gaseous ZnCl(OCH2CF3), name: chloro(2,2,2-trifluoroethoxo)zinc
functional: binary-encounter-Bethe (BEB) theory on Hartree-Fock orbitals with an ωB97M-V threshold
remark: not checked against measurements
total electron-impact ionization cross section Q_ion(100 eV): 12.8 Å²
total electron-impact ionization cross section Q_ion(200 eV): 11.4 Å²
total electron-impact ionization cross section Q_ion(500 eV): 7.50 Å²
total electron-impact ionization cross section Q_ion(1000 eV): 4.80 Å²

gaseous SiH3(nBu), name: butylsilane
functional: binary-encounter-Bethe (BEB) theory on Hartree-Fock orbitals with an ωB97M-V threshold
remark: not checked against measurements
total electron-impact ionization cross section Q_ion(100 eV): 14.3 Å²
total electron-impact ionization cross section Q_ion(200 eV): 11.1 Å²
total electron-impact ionization cross section Q_ion(500 eV): 6.41 Å²
total electron-impact ionization cross section Q_ion(1000 eV): 3.85 Å²

gaseous TiCl3(OCH2CF3), name: trichloro(2,2,2-trifluoroethoxo)titanium
functional: binary-encounter-Bethe (BEB) theory on Hartree-Fock orbitals with an ωB97M-V threshold
remark: not checked against measurements; Hartree-Fock's electronic state may differ from DFT's
total electron-impact ionization cross section Q_ion(100 eV): 18.4 Å²
total electron-impact ionization cross section Q_ion(200 eV): 15.5 Å²
total electron-impact ionization cross section Q_ion(500 eV): 9.62 Å²
total electron-impact ionization cross section Q_ion(1000 eV): 5.97 Å²

gaseous AlBr3(OMe2), name: tribromo(dimethyl ether)aluminium
functional: binary-encounter-Bethe (BEB) theory on Hartree-Fock orbitals with an ωB97M-V threshold
remark: not checked against measurements
total electron-impact ionization cross section Q_ion(100 eV): 19.9 Å²
total electron-impact ionization cross section Q_ion(200 eV): 15.2 Å²
total electron-impact ionization cross section Q_ion(500 eV): 8.72 Å²
total electron-impact ionization cross section Q_ion(1000 eV): 5.23 Å²